Calculated properties

[vdW-DF2] strontium lead telluride (Sr3PbTe4) (P4/mmm, tetragonal) (remark: doubtful: it includes the strain energy of another functional's geometry): formation energy per atom = -1.48 eV atom⁻¹
[r²SCAN] potassium indium telluride (KInTe2) (I-42d, tetragonal): formation energy per atom = -0.84 eV atom⁻¹
[r²SCAN] Gd2S3-type Sc2O3 (Pnma): formation energy per atom = -3.72 eV atom⁻¹ [experiment: Sc2O3 (Ia-3): formation enthalpy -1910.6 kJ/mol]
[LDA] gold gallium telluride (AuGaTe2) (I-42d, tetragonal): formation energy per atom = -0.04 eV atom⁻¹
[HSE06] yttrium zirconium nitride (YZrN2) (P4/mmm, tetragonal) (remark: doubtful: it includes the strain energy of another functional's geometry): formation energy per atom = -1.80 eV atom⁻¹
[PBEsol] NaLiPbGeCl6 (R3, rhombohedral): formation energy per atom = -1.32 eV atom⁻¹
[SevenNet-0 (machine-learned potential)] cesium potassium rhodium fluoride (CsKRhF6) (P3m1, trigonal) (remark: doubtful: it relaxed to a cell whose proportions differ from the given one's by over 8%): formation energy per atom = -2.20 eV atom⁻¹
[HSE06] barium gold nitride (Ba8AuN2) (C2/m, monoclinic): formation energy per atom = -0.38 eV atom⁻¹
[r2SCAN+SOC] Ca2RhZn3 intermetallic (P6_3/mmc, hexagonal) (remark: doubtful: it includes the strain energy of another functional's geometry): formation energy per atom = -0.44 eV atom⁻¹
[rSCAN] W4NbMoGe4Si8 (Amm2, orthorhombic): formation energy per atom = -0.20 eV atom⁻¹
[MACE-MPA-0 (machine-learned potential)] Na2Sc2TiSn3O12 (R3, rhombohedral): formation energy per atom = -2.46 eV atom⁻¹
[PBEsol] scandium gallium oxide (ScGaO3) (C2/c, monoclinic): formation energy per atom = -2.77 eV atom⁻¹
[r2SCAN+rVV10] TlPbBr3 (Cmcm) (remark: doubtful: it includes the strain energy of another functional's geometry): formation energy per atom = -1.20 eV atom⁻¹
[HSE06] Ta3W2Mo3 intermetallic (Immm, orthorhombic) (remark: doubtful: it includes the strain energy of another functional's geometry): formation energy per atom = -0.19 eV atom⁻¹
[MACE-MPA-0 (machine-learned potential)] copper niobium selenide (CuNbSe3) (R-3, rhombohedral): formation energy per atom = -0.46 eV atom⁻¹
[PET-OMat-S (machine-learned potential)] ZnAl2SeTe3 (P1): formation energy per atom = -0.55 eV atom⁻¹